Relaxed structures from a DFT study of the gas-phase ligand exchange Pt(CH2CHCH2)2 + Si2H6 → PtH(CH2CHCH2) + CH2CHCH2SiH2SiH3

They can include metastable forms and fragments. Learned potentials proposed many of the starting structures.

The products' complex (6 C, 16 H, 1 Pt and 2 Si atoms, singlet), relaxed in ωB97X-D3(BJ):
25
pbc="F F F"
Pt -0.853 0.277 0.632
C 2.078 -0.773 -0.678
H 2.374 0.132 -1.231
H 2.99 -1.37 -0.504
C 1.069 -1.57 -1.45
H 0.766 -2.524 -0.997
C 0.488 -1.2 -2.596
H 0.757 -0.265 -3.1
H -0.267 -1.827 -3.08
C 0.068 1.92 -0.469
H 0.483 1.455 -1.368
H 0.723 2.646 0.02
C -1.345 2.141 -0.41
H -1.722 2.916 0.267
C -2.252 1.18 -0.885
H -3.319 1.301 -0.687
H -1.982 0.534 -1.729
Si -0.822 -0.636 2.772
H 0.321 -0.114 3.58
H -2.055 -0.131 3.439
H -0.791 -2.114 2.902
Si 1.387 -0.315 1.029
H 1.58 -1.535 1.867
H 2.224 0.747 1.649
H -1.9 -0.875 1.03

The reactants' complex (6 C, 16 H, 1 Pt and 2 Si atoms, singlet), relaxed in ωB97X-D3(BJ):
25
pbc="F F F"
Pt 0.449 0.254 -0.236
C -1.307 -1.794 2.158
H -0.529 -1.666 2.921
H -2.344 -1.841 2.505
C -0.996 -1.897 0.859
H -1.811 -2.019 0.133
C 0.376 -1.797 0.282
H 1.147 -1.999 1.039
H 0.517 -2.52 -0.534
C 0.963 2.386 -0.092
H 0.248 3.198 -0.253
H 1.86 2.438 -0.72
C 1.057 1.829 1.219
H 0.277 2.079 1.947
C 1.866 0.708 1.457
H 2.799 0.576 0.897
H 1.789 0.174 2.407
Si -1.432 1.233 -1.204
H -2.388 0.264 -1.806
H -1.212 2.306 -2.205
H -2.111 1.838 -0.02
Si 0.187 -0.753 -2.318
H -0.78 -1.878 -2.366
H 1.55 -1.277 -2.623
H -0.175 0.158 -3.445

An intermediate (6 C, 16 H, 1 Pt and 2 Si atoms, singlet), relaxed in ωB97X-D3(BJ):
25
pbc="F F F"
Pt 0.452 0.287 0.232
C 0.2 2.143 1.331
H -0.591 2.738 0.865
H 1.094 2.712 1.599
C -0.159 1.041 2.176
H 0.549 0.736 2.956
C -1.193 0.153 1.821
H -2.081 0.516 1.3
H -1.325 -0.758 2.412
C 2.424 -0.793 1.024
H 2.775 -0.651 2.05
H 3.111 -0.499 0.228
C 1.364 -1.661 0.774
H 0.849 -2.117 1.628
C 0.721 -1.72 -0.516
H -0.156 -2.367 -0.602
H 1.343 -1.686 -1.415
Si -1.607 -0.609 -2.91
H -2.251 -1.765 -2.223
H -0.378 -1.118 -3.582
H -2.542 -0.138 -3.971
Si -1.063 1.045 -1.371
H -0.576 2.234 -2.128
H 1.377 0.78 -0.949
H -2.338 1.498 -0.729

The products' complex (6 C, 16 H, 1 Pt and 2 Si atoms, singlet), relaxed in ωB97X-D3(BJ):
25
pbc="F F F"
Pt -0.862 -0.203 0.338
C 2.495 0.202 -0.484
H 3.513 -0.059 -0.148
H 2.256 1.199 -0.08
C 2.406 0.188 -1.978
H 2.885 -0.665 -2.479
C 1.749 1.08 -2.726
H 1.25 1.944 -2.273
H 1.691 0.982 -3.814
C -2.52 0.52 1.543
H -2.42 0.711 2.615
H -3.349 -0.145 1.273
C -2.133 1.552 0.632
H -1.583 2.415 1.028
C -2.097 1.319 -0.753
H -1.639 2.06 -1.412
H -2.822 0.643 -1.221
Si -0.83 -1.856 2.022
H 0.027 -3.046 1.758
H -2.221 -2.386 2.15
H -0.427 -1.325 3.353
Si 1.326 -1.06 0.309
H 1.509 -2.371 -0.364
H -0.02 -0.477 -1.003
H 1.815 -1.221 1.712

The reactants' complex (6 C, 16 H, 1 Pt and 2 Si atoms, singlet), relaxed in ωB97X-D3(BJ):
25
pbc="F F F"
Pt 0.112 0.467 -0.393
C 0.645 2.577 -0.042
H 1.209 2.926 0.827
H 1.085 2.844 -1.01
C -0.768 2.453 0.078
H -1.209 2.516 1.08
C -1.529 1.885 -0.958
H -1.234 2.044 -2.002
H -2.579 1.634 -0.787
C -1.025 -1.228 -0.945
H -1.755 -0.923 -1.709
H -0.473 -2.093 -1.338
C -1.695 -1.572 0.345
H -2.55 -0.942 0.629
C -1.308 -2.537 1.19
H -1.828 -2.709 2.137
H -0.456 -3.186 0.959
Si 1.806 -0.967 -1.102
H 1.68 -2.391 -0.706
H 1.695 -0.871 -2.587
H 3.199 -0.558 -0.751
Si 1.552 0.188 1.415
H 2.798 0.995 1.424
H 1.94 -1.216 1.709
H 0.689 0.663 2.536
